Simulation summary

Sr6As2PN (space group P2_1/c, #14) by r2SCAN+rVV10 => 2p orbital population per N atom (occupied states) 4.9, centre of gravity of the occupied N 2p states with respect to the top of the valence band -0.80 eV
Sr2Rh2Ir (space group Immm, #71) by r2SCAN => 4d orbital population per Rh atom (occupied states) 8.5, DOS-weighted average of E − E_F over occupied Rh 4d states -2.45 eV, 5d orbital population per Ir atom (occupied states) 8.2, DOS-weighted average of E − E_F over occupied Ir 5d states -2.38 eV
Ag2RhF8 (space group C2/m) by r2SCAN => 4d orbital population per Ag atom (occupied states) 9.4, centre of gravity of the occupied Ag 4d states with respect to the top of the valence band -2.52 eV, 4d orbital population per Rh atom (occupied states) 6.6, centre of gravity of the occupied Rh 4d states with respect to the top of the valence band -3.50 eV, 2p orbital population per F atom (occupied states) 5.5, centre of gravity of the occupied F 2p states with respect to the top of the valence band -3.72 eV
C10H16N10S2Zn (space group C2/c, #15) by r2SCAN+rVV10 => 3d orbital population per Zn atom (occupied states) 9.9, centre of gravity of the occupied Zn 3d states with respect to the top of the valence band -5.11 eV, 2p orbital population per C atom (occupied states) 2.6, centre of gravity of the occupied C 2p states with respect to the top of the valence band -4.85 eV, 2p orbital population per N atom (occupied states) 3.6, centre of gravity of the occupied N 2p states with respect to the top of the valence band -4.51 eV
Zr2Fe5SiB2 (space group Pm, #6) by r2SCAN => 2p orbital population per B atom (occupied states) 2.7, DOS-weighted average of E − E_F over occupied B 2p states -3.82 eV
BaRh(PO4)2 (space group C2/m) by r2SCAN => 5p orbital population per Ba atom (occupied states) 6.0, DOS-weighted average of E − E_F over occupied Ba 5p states -11.11 eV, 4d orbital population per Rh atom (occupied states) 7.0, DOS-weighted average of E − E_F over occupied Rh 4d states -3.16 eV, 3p orbital population per P atom (occupied states) 1.0, DOS-weighted average of E − E_F over occupied P 3p states -5.90 eV
C9H12N4O (space group P-1, #2) by r2SCAN+rVV10 => 2p orbital population per C atom (occupied states) 2.7, centre of gravity of the occupied C 2p states with respect to the top of the valence band -5.32 eV, 1s orbital population per H atom (occupied states) 0.7, centre of gravity of the occupied H 1s states with respect to the top of the valence band -5.62 eV, 2p orbital population per O atom (occupied states) 4.7, centre of gravity of the occupied O 2p states with respect to the top of the valence band -3.42 eV
NbNi8 (space group I4/mmm, #139) by r2SCAN => 4d orbital population per Nb atom (occupied states) 4.4, DOS-weighted average of E − E_F over occupied Nb 4d states -3.57 eV, 3d orbital population per Ni atom (occupied states) 8.8, DOS-weighted average of E − E_F over occupied Ni 3d states -2.14 eV
TiRhPtAu (space group I-4m2, #119) by r2SCAN => 3d orbital population per Ti atom (occupied states) 2.7, DOS-weighted average of E − E_F over occupied Ti 3d states -2.34 eV, 4d orbital population per Rh atom (occupied states) 8.4, DOS-weighted average of E − E_F over occupied Rh 4d states -2.23 eV, 5d orbital population per Pt atom (occupied states) 9.0, DOS-weighted average of E − E_F over occupied Pt 5d states -3.44 eV
Cu2AgAu (space group Fm-3m) by r2SCAN => 3d orbital population per Cu atom (occupied states) 9.8, DOS-weighted average of E − E_F over occupied Cu 3d states -2.52 eV, 4d orbital population per Ag atom (occupied states) 9.9, DOS-weighted average of E − E_F over occupied Ag 4d states -5.06 eV, 5d orbital population per Au atom (occupied states) 9.8, DOS-weighted average of E − E_F over occupied Au 5d states -4.86 eV
Sr2Pt3AgIn4 (space group P-4m2, #115) by r2SCAN => 5p orbital population per In atom (occupied states) 2.3, DOS-weighted average of E − E_F over occupied In 5p states -2.85 eV
Ni4Pt5Zn (space group P4/mmm, #123) by r2SCAN => 3d orbital population per Ni atom (occupied states) 8.7, DOS-weighted average of E − E_F over occupied Ni 3d states -2.06 eV, 5d orbital population per Pt atom (occupied states) 9.1, DOS-weighted average of E − E_F over occupied Pt 5d states -3.62 eV, 3d orbital population per Zn atom (occupied states) 10, DOS-weighted average of E − E_F over occupied Zn 3d states -7.44 eV
Rb2Te2 (space group Pbam, #55) by r2SCAN+rVV10 => 4p orbital population per Rb atom (occupied states) 6.0, centre of gravity of the occupied Rb 4p states with respect to the top of the valence band -11.65 eV, 5s orbital population per Te atom (occupied states) 1.8, centre of gravity of the occupied Te 5s states with respect to the top of the valence band -10.38 eV, 5p orbital population per Te atom (occupied states) 4.8, centre of gravity of the occupied Te 5p states with respect to the top of the valence band -1.87 eV
TiGeSe4 (space group Cmc2_1, #36) by r2SCAN+rVV10 => 3d orbital population per Ti atom (occupied states) 2.8, centre of gravity of the occupied Ti 3d states with respect to the top of the valence band -2.51 eV, 4s orbital population per Ge atom (occupied states) 1.5, centre of gravity of the occupied Ge 4s states with respect to the top of the valence band -8.30 eV, 4p orbital population per Ge atom (occupied states) 2.3, 4p orbital population per Se atom (occupied states) 4.3
Ni6Pd5Pt (space group Immm, #71) by r2SCAN => 3d orbital population per Ni atom (occupied states) 8.7, DOS-weighted average of E − E_F over occupied Ni 3d states -2.00 eV, 4d orbital population per Pd atom (occupied states) 9.3, DOS-weighted average of E − E_F over occupied Pd 4d states -3.31 eV, 5d orbital population per Pt atom (occupied states) 9.0, DOS-weighted average of E − E_F over occupied Pt 5d states -3.67 eV
NbPt8Ga2 (space group C2/m, #12) by r2SCAN => 4d orbital population per Nb atom (occupied states) 4.0, DOS-weighted average of E − E_F over occupied Nb 4d states -3.48 eV, 5d orbital population per Pt atom (occupied states) 9.0, DOS-weighted average of E − E_F over occupied Pt 5d states -3.42 eV, 4s orbital population per Ga atom (occupied states) 1.1, DOS-weighted average of E − E_F over occupied Ga 4s states -7.63 eV